Calculations on CuF3Fr [I4/mcm] with r²SCAN shifted to the HSE06 gap yield a n(0) of 1.62, an ε_inf of 2.62, a n at 589 nm of 1.64, a long-wavelength refractive-index anisotropy of 0.123, a double refraction for 589 nm light of 0.145 and a V-number of 40.
With r²SCAN shifted to the HSE06 gap, we obtain for InIrSe3 [C2/m] a n(0) of 3.40, an ε_inf of 11.5, a n at 589 nm of 4.44, a long-wavelength refractive-index anisotropy of 0.267, a double refraction for 589 nm light of 0.686 and a threshold energy for direct absorption of 1 per micrometer of 1.66 eV.
Calculations on BaGa4O7 [C2/c] with r²SCAN shifted to the HSE06 gap yield a n(0) of 1.73, an ε_inf of 2.98, a n at 589 nm of 1.75, a long-wavelength refractive-index anisotropy of 0.024, a double refraction for 589 nm light of 0.026 and a V-number of 42.
With r²SCAN+rVV10 shifted to the HSE06 gap, we obtain for C14H12N2O4S [P2_1] a n(0) of 1.79, an ε_inf of 3.19, a n at 589 nm of 1.84, a long-wavelength refractive-index anisotropy of 0.356, a double refraction for 589 nm light of 0.409 and a V-number of 19.
With r²SCAN+U shifted to the HSE06 gap, we obtain for Cs2CuF12Fe3 [P-1] a n(0) of 1.62, an ε_inf of 2.61, a n at 589 nm of 1.64, a long-wavelength refractive-index anisotropy of 0.093, a double refraction for 589 nm light of 0.089 and a threshold energy for direct absorption of 1 per micrometer of 1.23 eV.
Calculations on Ba2La2MgO12Ti3 [R-3m] with r²SCAN shifted to the HSE06 gap yield a n(0) of 2.21, an ε_inf of 4.87, a n at 589 nm of 2.28, a long-wavelength refractive-index anisotropy of 0.024, a double refraction for 589 nm light of 0.026 and a V-number of 24.
With r²SCAN+rVV10 shifted to the HSE06 gap, we obtain for C16H18Se2 [P-1] a n(0) of 1.88, an ε_inf of 3.52, a n at 589 nm of 1.94, a long-wavelength refractive-index anisotropy of 0.145, a double refraction for 589 nm light of 0.165 and a V-number of 19.
With r²SCAN shifted to the HSE06 gap, we obtain for Cs3Mg2NaPb2 [Pm] a n(0) of 3.56, an ε_inf of 12.6, a n at 589 nm of 2.87, a long-wavelength refractive-index anisotropy of 0.694, a double refraction for 589 nm light of 0.356 and a threshold energy for direct absorption of 1 per micrometer of 0.66 eV.
With r²SCAN shifted to the HSE06 gap, we obtain for Sr4PbCeO8 [P2/m] a n(0) of 2.00, an ε_inf of 4.00, a n at 589 nm of 2.07, a long-wavelength refractive-index anisotropy of 0.050, a double refraction for 589 nm light of 0.057 and a V-number of 19.
With r²SCAN shifted to the HSE06 gap, we obtain for Cu4HfSe4 [I-42m] a n(0) of 2.74, an ε_inf of 7.53, a n at 589 nm of 3.01, a long-wavelength refractive-index anisotropy of 0.013, a double refraction for 589 nm light of 0.012 and a threshold energy for direct absorption of 1 per micrometer of 2.46 eV.
With r²SCAN+U+rVV10 shifted to the HSE06 gap, we obtain for Br4Cs2I2Mn [I4/mmm] a n(0) of 2.60, an ε_inf of 6.75, a n at 589 nm of 2.10, a long-wavelength refractive-index anisotropy of 0.233, a double refraction for 589 nm light of 1.090 and a threshold energy for direct absorption of 1 per micrometer of 1.04 eV.
Calculations on Ba3AgSbO6 [R-3c] with r²SCAN shifted to the HSE06 gap yield a n(0) of 1.96, an ε_inf of 3.84, a n at 589 nm of 2.00, a long-wavelength refractive-index anisotropy of 0.041, a double refraction for 589 nm light of 0.048 and a V-number of 34.